{"compound": "greenockite (cadmium sulphide)", "system": "interstitial Co, in the growth that favours it most, with chemical potentials relative to the elements of 0 eV for Co", "method": "r2SCAN+rVV10 with HSE06 band edges", "remark": "a lower state may be missing; not checked against measurements", "defect formation energy of the +2 charge state for E_F at the valence band edge [eV]": -0.68, "defect formation energy of the +1 charge state for E_F at the valence band edge [eV]": 0.16, "ΔH_f (E_F = E_VBM + E_g/2) [eV]": 1.27}
{"compound": "Ge1 Si3", "space_group": "P-4m2", "system": "K on the Ge site, an ordered alloy, in the growth that favours it most, with chemical potentials relative to the elements of -0.58 eV for K and 0 eV for Ge", "method": "r2SCAN with HSE06 band edges", "remark": "not converged with the cell's size; not checked against measurements", "defect formation energy of the 0 charge state for E_F at the valence band edge [eV]": 5.18, "defect formation energy of the -1 charge state for E_F at the valence band edge [eV]": 5.82, "defect formation energy of the -2 charge state for E_F at the valence band edge [eV]": 6.89, "defect formation energy of the -3 charge state for E_F at the valence band edge [eV]": 8.28, "ΔH_f (E_F = E_VBM + E_g/2) [eV]": 5.18}
{"compound": "zircon-type hafnium orthosilicate", "system": "Al on the Hf site, in the growth that favours it most, with chemical potentials relative to the elements of -6.64 eV for Al and -9.45 eV for Hf", "method": "r2SCAN with HSE06 band edges", "remark": "not checked against measurements", "defect formation energy of the +1 charge state for E_F at the valence band edge [eV]": 3.19, "defect formation energy of the -1 charge state for E_F at the valence band edge [eV]": 4.89, "ΔH_f (E_F = E_VBM + E_g/2) [eV]": 1.27}
{"compound": "AlSb (aluminum antimonide)", "system": "Hf on the Al site, with chemical potentials relative to the elements of 0 eV for Hf and 0 eV for Al", "method": "r2SCAN+rVV10 with HSE06 band edges", "remark": "not checked against measurements", "defect formation energy of the +1 charge state for E_F at the valence band edge [eV]": 0.57, "defect formation energy of the -1 charge state for E_F at the valence band edge [eV]": 3.25, "defect formation energy of the -2 charge state for E_F at the valence band edge [eV]": 5.14, "defect formation energy of the -3 charge state for E_F at the valence band edge [eV]": 7.50, "ΔH_f (E_F = E_VBM + E_g/2) [eV]": 1.45}
{"compound": "ScAl7N8", "space_group": "Cm", "system": "Ru on Al's site, an ordered alloy, on the 2a site with 4 N neighbours at a mean 1.91 Å, in the growth that favours it most, with chemical potentials relative to the elements of 0 eV for Ru and -2.23 eV for Al", "method": "r2SCAN with HSE06 band edges", "remark": "the host itself is unstable; the chemical potentials are unsure; not checked against measurements", "defect formation energy of the +2 charge state for E_F at the valence band edge [eV]": -0.18, "defect formation energy of the +1 charge state for E_F at the valence band edge [eV]": 1.18, "defect formation energy of the 0 charge state for E_F at the valence band edge [eV]": 3.92, "defect formation energy of the -1 charge state for E_F at the valence band edge [eV]": 7.49, "defect formation energy of the -2 charge state for E_F at the valence band edge [eV]": 11.45, "ΔH_f (E_F = E_VBM + E_g/2) [eV]": 3.85}
{"compound": "rutile TiO2", "space_group": "P42/mnm", "system": "interstitial Pd, in the growth that favours it most, with chemical potentials relative to the elements of 0 eV for Pd", "method": "r2SCAN with HSE06 band edges", "remark": "a lower state may be missing; not checked against measurements", "defect formation energy of the +4 charge state for E_F at the valence band edge [eV]": -4.86, "defect formation energy of the +3 charge state for E_F at the valence band edge [eV]": -3.07, "defect formation energy of the +2 charge state for E_F at the valence band edge [eV]": -1.10, "defect formation energy of the +1 charge state for E_F at the valence band edge [eV]": 1.53, "defect formation energy of the 0 charge state for E_F at the valence band edge [eV]": 4.15}
{"compound": "cubic Sc2O3", "space_group": "Ia-3", "system": "Ga on Sc's site, on the 8a site with 6 O neighbours at a mean 2.12 Å, in the growth that favours it most, with chemical potentials relative to the elements of -3.57 eV for Ga and -8.01 eV for Sc", "method": "r2SCAN with HSE06 band edges", "remark": "not checked against measurements", "defect formation energy of the -1 charge state for E_F at the valence band edge [eV]": 6.34}
{"compound": "ferroelectric lithium tantalate", "system": "P on the O site, with the pure elements as reservoirs", "method": "HSE06", "remark": "not checked against measurements", "defect formation energy of the +5 charge state for E_F at the valence band edge [eV]": -10.79, "defect formation energy of the +3 charge state for E_F at the valence band edge [eV]": -4.50, "defect formation energy of the -1 charge state for E_F at the valence band edge [eV]": 11.66}
{"compound": "ZnInGaO4", "space_group": "R3m", "system": "interstitial As, in the growth that favours it most, with chemical potentials relative to the elements of 0 eV for As", "method": "r2SCAN with HSE06 band edges", "remark": "a lower state may be missing; an unsure finite-size correction; not checked against measurements", "defect formation energy of the +3 charge state for E_F at the valence band edge [eV]": -2.81, "ΔH_f (E_F = E_VBM + E_g/2) [eV]": 1.73}
{"compound": "C", "space_group": "Fd-3m", "system": "Au on C's site, with the pure elements as reservoirs", "method": "HSE06", "remark": "not checked against measurements", "defect formation energy of the -2 charge state for E_F at the valence band edge [eV]": 23.64}
{"compound": "bixbyite indium(III) oxide", "system": "interstitial F, in the growth that favours it most, with chemical potentials relative to the elements of -2.84 eV for F", "method": "r2SCAN with HSE06 band edges + a polaron self-interaction correction", "remark": "a lower state may be missing; not checked against measurements", "defect formation energy of the 0 charge state for E_F at the valence band edge [eV]": 2.38}
{"compound": "Al3 N4 Y1", "space_group": "Cm", "system": "interstitial Co, an ordered alloy, in the growth that favours it most, with chemical potentials relative to the elements of 0 eV for Co", "method": "r2SCAN with HSE06 band edges", "remark": "a lower state may be missing; not checked against measurements", "defect formation energy of the +2 charge state for E_F at the valence band edge [eV]": -1.15, "defect formation energy of the +1 charge state for E_F at the valence band edge [eV]": 0.22, "defect formation energy of the 0 charge state for E_F at the valence band edge [eV]": 2.82, "defect formation energy of the -1 charge state for E_F at the valence band edge [eV]": 6.07, "ΔH_f (E_F = E_VBM + E_g/2) [eV]": 2.07}